DFT results

- SnSi7 (Pm), -1% biaxial strain in the (001) plane: GGA-PBEsol longest center-to-vertex distance in the Si coordination polyhedron 2.552 Å, relative change in the (001) interplanar spacing 0.558 %
- CoCuSi2 (#26), +2% equibiaxial strain in (001): GGA-PBEsol longest center-to-vertex distance in the Si coordination polyhedron 2.651 Å, relative change in the (001) interplanar spacing -1.952 %
- SnSiO4 (C2), -1.2% biaxial strain in the (010) plane: GGA-PBE longest center-to-vertex distance in the Si coordination polyhedron 1.633 Å, relative change in the (010) interplanar spacing 0.558 %
- Si2N2O (Cmc21), -1% biaxial strain in the (100) plane: GGA-PBEsol longest center-to-vertex distance in the Si coordination polyhedron 1.729 Å, relative change in the (100) interplanar spacing 0.373 %
- HfZrNi2Si4 (Pm), +0.75% biaxial strain in the (001) plane: GGA-PBEsol longest center-to-vertex distance in the Si coordination polyhedron 2.915 Å, relative change in the (001) interplanar spacing -0.835 %
- Ni2GeSi (#31): GGA-PBEsol longest center-to-vertex distance in the Si coordination polyhedron 2.411 Å
- TiSi (Cmmm), +2.4% biaxial strain in the (100) plane: GGA-PBEsol longest center-to-vertex distance in the Si coordination polyhedron 2.867 Å, relative change in the (100) interplanar spacing -2.434 %
- Pt3PdGeSi3 (#6), -0.8% equibiaxial strain in (001): GGA-PBE longest center-to-vertex distance in the Si coordination polyhedron 2.913 Å, relative change in the (001) interplanar spacing 0.848 %
- GeSiCSn (#31): GGA-PBEsol longest center-to-vertex distance in the Si coordination polyhedron 1.877 Å
- Hf4Sn2SiGeO16 (#47), +0.5% uniaxial strain parallel to [010]: GGA-PBE longest center-to-vertex distance in the Si coordination polyhedron 1.950 Å, mean transverse normal strain -0.087 %
- SiGe (#44), -0.5% equibiaxial strain in (010): GGA-PBEsol longest center-to-vertex distance in the Si coordination polyhedron 2.399 Å, relative change in the (010) interplanar spacing 0.245 %
- CoNi3Si2 (#11), +3.6% equibiaxial strain in (001): GGA-PBEsol longest center-to-vertex distance in the Si coordination polyhedron 2.879 Å, relative change in the (001) interplanar spacing -2.998 %
- SnSi3O8 (#5), -0.5% uniaxial strain parallel to [001]: DFT-LDA longest center-to-vertex distance in the Si coordination polyhedron 1.630 Å, mean transverse normal strain 0.011 %
- WGeSi (Cmmm), +1.2% biaxial strain in the (001) plane: GGA-PBE longest center-to-vertex distance in the Si coordination polyhedron 2.775 Å, relative change in the (001) interplanar spacing -0.410 %
- HfTi3Si4 (#6), +2.4% uniaxial strain parallel to [001]: GGA-PBEsol longest center-to-vertex distance in the Si coordination polyhedron 2.861 Å, mean transverse normal strain -0.645 %
- PtPd2NiSi4 (#6), +2.25% uniaxial strain parallel to [010]: GGA-PBE longest center-to-vertex distance in the Si coordination polyhedron 2.928 Å, mean transverse normal strain -0.854 %